First-principles data

Calculations on CsHg$_3$As$_2$ in P$\bar{3}$m1, #164 with DFT-r2SCAN yield a density of 7.70 g/cm3 and a total density of states (TDOS) at E$_F$ of 0.54 per eV per atom. With DFT-r2SCAN, we obtain for α-Hg$_2$MoO$_4$ in C2/c, #15 a density of 8.09 g/cm3 and an atomisation energy per atom of 3.94 eV per atom. Calculations on SrPtGe in P$\bar{6}$m2, #187 with DFT-r2SCAN yield a density of 8.15 g/cm3, an atomisation energy per atom of 4.70 eV per atom and a total density of states (TDOS) at E$_F$ of 0.719 per eV per atom. Calculations on LaB3C3 in Amm2 with DFT-r2SCAN yield a density of 4.16 g/cm3, an atomisation energy per atom of 6.70 eV per atom and a total density of states (TDOS) at E$_F$ of 0.299 per eV per atom. Calculations on LiBiTe$_2$ in Pmn2$_1$, #31 with r2SCAN+D4 yield a density of 5.94 g/cm3. With DFT-r2SCAN, we obtain for Li$_2$CaSiO$_4$ in I$\bar{4}$2m, #121 a density of 2.97 g/cm3, a formation energy with respect to competing phases of -19 meV/atom and an atomisation energy per atom of 5.57 eV per atom. Calculations on BaSbF$_5$ in Pbcm, #57 with DFT-r2SCAN yield a density of 4.78 g/cm3, a formation energy with respect to competing phases of -64 meV/atom and an atomisation energy per atom of 4.56 eV per atom. With DFT-r2SCAN, we obtain for Ni$_2$Al$_2$Ge in P$\bar{3}$m1, #164 a density of 6.00 g/cm3, a formation energy with respect to competing phases of 73 meV/atom, an atomisation energy per atom of 4.54 eV per atom and a total density of states (TDOS) at E$_F$ of 0.24 per eV per atom. Calculations on HfTa$_4$N$_3$ in R$\bar{3}$m, #166 with DFT-PBE yield a density of 14.95 g/cm3, a formation energy with respect to competing phases of 95 meV/atom, an atomisation energy per atom of 7.85 eV per atom and a total density of states (TDOS) at E$_F$ of 0.50 per eV per atom. Calculations on NbO$_2$F in Cc, #9 with r2SCAN+rVV10 yield a density of 4.36 g/cm3 and an atomisation energy per atom of 6.42 eV per atom. When NbO2F (Pm-3m) is measured, the density is 4 g/cm³. Calculations on TiTaH$_3$ in Cmmm, #65 with DFT-r2SCAN yield a density of 9.07 g/cm3, an atomisation energy per atom of 4.27 eV per atom and a total density of states (TDOS) at E$_F$ of 0.194 per eV per atom. With DFT-r2SCAN, we obtain for Sc$_2$ZrS$_4$ in C2/m, #12 a density of 3.68 g/cm3, a formation energy with respect to competing phases of 30 meV/atom, an atomisation energy per atom of 5.72 eV per atom and a total density of states (TDOS) at E$_F$ of 0.33 per eV per atom.